First-principles data

the aqueous cleavage of the Si-O bond of SiH3-OSiH3 (a cluster model of hydrogen silsesquioxane) by water (helped by H3PO4), 3 further explicit waters, etchant at 1 mol/L, direct path with no adduct
functional: PBE0-D3(BJ)/SMD//B3LYP-D4
remark: this method missed its lab check; the change with temperature is unreliable
base-10 logarithm of the per-bond Eyring rate in s⁻¹ at 80 °C and an etchant concentration of 1 mol L⁻¹: 1.0
base-10 logarithm of the per-bond Eyring rate in s⁻¹ at 160 °C and an etchant concentration of 1 mol L⁻¹: 1.5

bulk body-centred tetragonal (P42/mnm) AlN
functional: r2SCAN+rVV10
remark: not checked against measurements
volume per cation: 21.53 Å³
excess energy over wurtzite bulk (P63mc): 71.5 meV per cation

Nb₂B₃ [Cmcm, #63], monocrystalline with (001) top facet, current flow along [100], zero surface specularity
functional: r2SCAN + a Boltzmann size-effect model
remark: not checked against measurements; its bulk resistivity comes from a calculation that missed its lab check
295 K resistivity of a square nanowire, 5 nm × 5 nm cross-section: 37.4 μΩ cm
295 K resistivity of a square nanowire, 10 nm × 10 nm cross-section: 24.2 μΩ cm
295 K resistivity of a square nanowire, 20 nm × 20 nm cross-section: 17.6 μΩ cm

aqueous half-reaction [Ce(NH3)(H2O)8]⁴⁺ + e⁻ ⇌ [Ce(NH3)(H2O)8]³⁺
functional: ωB97M-V/C-PCM//B3LYP-D4 with no outer waters and a literature proton hydration energy
remark: the same calculation in ωB97M-V/SMD missed its lab check
standard reduction potential vs. SHE: 3.30 V

H/Si(111) surface, H-covered everywhere but the reaction site, reaction SiH2Cl2(g) → SiH2Cl* + Cl* (dissociative adsorption) at two neighbouring top atoms (bare Si and bare Si), lateral cell area of 1.15 nm²
functional: transition-state theory on HSE06-D3(BJ)//r2SCAN+rVV10
remark: r2SCAN+rVV10 missed its lab check on barriers
log k (base 10, s⁻¹) referenced to the adsorbed state, T = 800 °C: 11.3
log k (base 10, s⁻¹) referenced to the adsorbed state, T = 1000 °C: 11.4

isolated K⁰–Mo⁰ atom pair, energetically most favorable electronic state identified
functional: scalar-relativistic r2SCAN
highest occupied orbital eigenvalue εH at 1.2 Å: -4.39 eV
highest occupied orbital eigenvalue εH at 1.3 Å: -3.65 eV
highest occupied orbital eigenvalue εH at 1.4 Å: -3.12 eV
highest occupied orbital eigenvalue εH at 1.5 Å: -3.01 eV
highest occupied orbital eigenvalue εH at 1.6 Å: -2.87 eV
highest occupied orbital eigenvalue εH at 1.8 Å: -3.04 eV

Si(001) 2x1 (rest of the surface covered with Cl), reaction CH3* + H* → CH4(g) (recombinative desorption) at the two atoms of one dimer (Ge-CH3 and Ge-H), lateral cell size 2.36 nm²
functional: transition-state theory on RPBE//r2SCAN+rVV10
remark: r2SCAN+rVV10 missed its lab check on barriers
lg(k/s⁻¹) for passage through the transition state at 400 °C: -2.6
lg(k/s⁻¹) for passage through the transition state at 600 °C: 1.2
lg(k/s⁻¹) for passage through the transition state at 800 °C: 3.5
lg(k/s⁻¹) for passage through the transition state at 1000 °C: 5.2

SrTiO₃ perovskite, fully strained epitaxial (111) film on SrRuO₃, monoclinic Cc phase
functional: r2SCAN+rVV10
remark: not checked against measurements
ΔE_strain relative to the unstrained structure: 1.3 meV per formula unit
average in-plane normal stress (positive in tension): 1.1 GPa
biaxial strain (positive = tensile): 0.32 %

organosilicate glass (SiCOH) with two methyl groups to three Si (modelled as Si27C18O45H54), reaction Si-CH3 + NH3 → Si-NH2 + CH4 of one molecule with one Si-CH3 bond, at the bond with the lowest transition state found
functional: r2SCAN+rVV10
remark: barely checked against measurements; the glass is a bond-switching model; probably about 0.2 eV too low, to judge by coupled cluster on molecules
barrier height from the molecule's lowest-energy configuration adjacent to the bond: 1.47 eV

gaseous BMe2(OSiH3)⁺, doublet, cation of: dimethyl(siloxy)borane
functional: ωB97X-D3(BJ)
maximum Hirshfeld spin population on a single CH3 ligand: 0.38
Hirshfeld spin population on the siloxo ligand: 0.18

isolated Al⁰–Ir⁰ atom pair, lowest electronic state found, unrestricted calculation
functional: scalar-relativistic r2SCAN
⟨S^2⟩ at 0.6 Å separation: 2.02
⟨S^2⟩ at 0.7 Å separation: 2.02
⟨S^2⟩ at 0.8 Å separation: 2.01
⟨S^2⟩ at 0.9 Å separation: 2.01
⟨S^2⟩ at 1 Å separation: 0.00
⟨S^2⟩ at 1.1 Å separation: 0.01

pseudomorphic Re on Au(110), 3 monolayers
functional: r2SCAN+rVV10
surface work function: 4.43 eV
minimum interatomic distance between the first monolayer and substrate Au: 2.89 Å
Bader charge per atom in the first layer: 0.35 e
magnitude of the Hirshfeld spin moment per top-layer atom: 0.00 μB
top-layer d-band center, εd − EF: -0.97 eV

Nb₂N (diniobium nitride) [P-31m, #162], Co interstitial defect
functional: optB86b-vdW on r2SCAN geometries
remark: not checked against measurements
impurity formation energy of Co with μ_Co = E_bulk(Co): 3.17 eV

rutile GeO2 [P42/mnm], Sn on Ge's site, neutral, 1e20 defects/cm³, 300 K, relaxation-time approximation
functional: HSE06 (partly with r2SCAN force constants) + T-matrix and Boltzmann transport
remark: the same calculation in r2SCAN missed its lab check
frequency at which the cumulative κL reaches 50% of its total: 3.8 THz
phonon mean free path at 50% cumulative thermal conductivity: 69 nm

electron-impact ion-pair formation from gas-phase Ga(SH) giving Ga⁺ + SH⁻
functional: B2GP-PLYP-D3(BJ)//ωB97X-D3(BJ)
remark: not checked against measurements
thermochemical onset at 0 K: 7.33 eV

gas-phase dissociative ionization e⁻ + WEtF5 → WF5 + C2H5⁺ + 2 e⁻
functional: PBE0-D3(BJ)//ωB97X-D3(BJ)
remark: not checked against measurements
thermochemical onset at 0 K: 10.07 eV

the gas-phase reaction As(NEt2)3 + H2O → As(NEt2)2(OH) + HNEt2
functional: transition-state theory on ωB97M-V//PBE0-D3(BJ)
remark: not checked against measurements; the barrier from the reactants' complex may be much higher
log10 of the rate per molecule in s⁻¹ at a co-reactant partial pressure of 100 Pa and 200 °C: -6.3
log10 of the rate per molecule in s⁻¹ at a co-reactant partial pressure of 100 Pa and 300 °C: -4.9
log10 of the rate per molecule in s⁻¹ at a co-reactant partial pressure of 100 Pa and 400 °C: -3.9

hydroxylated (0001) surface of α-quartz SiO₂ (geminal silanols, 9.7 OH/nm²), ordered monolayer of the silanetriol C6H8O3Si (O-H* + R-Si(OH)3 → O-Si(OH)2R* + H2O, R = phenyl)
functional: optB88-vdW on rev-vdW-DF2 geometries
remark: not checked against measurements; the silanes aren't cross-linked; a small difference, which magnifies errors; at one density or more, includes a rearrangement of the surface
ΔE per added molecule (3.25 → 4.87 molecules/nm², ΔE < 0 favorable): -1.3 eV

ZnInGaO₄ (indium gallium zinc oxide) [R3m, #160], P atom occupying an O lattice site, ordered configuration, Ga3Zn1-coordinated O site, defect charge +1, P displaced off-site on relaxation, 1×10²⁰ defects per cm³, scattering by free carriers not included
functional: PBEsol (partly with r2SCAN force constants) + T-matrix and Boltzmann transport
remark: the same calculation in r2SCAN missed its lab check on dopants that give free carriers; the real, disordered material conducts heat much less well
average phonon-defect relaxation rate 1/τ at 0.5 THz, mass mismatch only: 0.00028 ns⁻¹
average phonon-defect relaxation rate 1/τ at 1 THz, mass mismatch only: 0.0044 ns⁻¹
average phonon-defect relaxation rate 1/τ at 1.5 THz, mass mismatch only: 0.023 ns⁻¹
average phonon-defect relaxation rate 1/τ at 2 THz, mass mismatch only: 0.063 ns⁻¹
average phonon-defect relaxation rate 1/τ at 3 THz, mass mismatch only: 0.23 ns⁻¹
average phonon-defect relaxation rate 1/τ at 4 THz, mass mismatch only: 1.5 ns⁻¹

amorphous Si3N4 with 4.3 NH2 and 4.3 NH per nm², HfI4 adsorbed on a full inhibitor layer of acetylacetone (enol) (bound by Hacac + NH2* → C5H7O2* + NH3; 3.4 per nm²), less one molecule per cell,, 1.16 nm² cell
functional: transition-state theory on HSE06-D3(BJ)//r2SCAN+rVV10
remark: not checked against measurements; one patch of a glass that a learned potential made; the slab has a lower form; with estimated vibrations
Arrhenius activation energy for molecular desorption (250 °C): 1.74 eV
lg(k_des/s⁻¹), molecular desorption, T = 150 °C: -2.5
lg(k_des/s⁻¹), molecular desorption, T = 250 °C: 1.5
lg(k_des/s⁻¹), molecular desorption, T = 350 °C: 4.2

3C-silicon carbide [F-43m, #216], Cr atom occupying a C lattice site
functional: DD-RSH-CAM
remark: this method missed its lab check on levels
ZPL position for electron capture by a center of charge +2: 1.47 eV
reorganisation energy λ for electron capture by a centre of charge +2: 0.38 eV
average phonon energy ⟨ħω⟩ for electron trapping at a defect of charge +2: 71 meV
lower-bound Huang-Rhys factor for capture of an electron by the defect with charge +2: 5.3
classical energy barrier to non-radiative electron capture by the defect in charge state +2: 0.79 eV
vertical emission energy for radiative electron capture by the +2 state: 1.10 eV

dissociative electron capture by CH₃CO in the gas phase giving CO + CH₃⁻, parent molecule: acetyl radical
functional: CCSD(T)//ωB97X-D3(BJ)
remark: not checked against measurements
thermochemical onset at 0 K: 0.31 eV

adsorbed HBr on Mo(110) with preadsorbed N at 8.0 atoms/nm², lateral cell area: 1.12 nm²
functional: RPBE//rev-vdW-DF2
remark: the same calculation in rev-vdW-DF2 missed its lab check on clean surfaces
adsorption energy ΔE_ads (exothermic negative): 0.14 eV

Co(CH3CH(CH2)CH3)(tmeda)Cl adsorbed on Al/Co-terminated CoAl(110), tmeda: tetramethylethylenediamine
functional: rev-vdW-DF2
remark: a bond is so stretched that an adsorbate may be little more than its pieces
d(C–H) in the adsorbate: 1.15 Å
d(Co–N) in the adsorbate: 2.18 Å
longest C–N bond in the adsorbed species: 1.49 Å
d(Co–Cl) in the adsorbate: 2.38 Å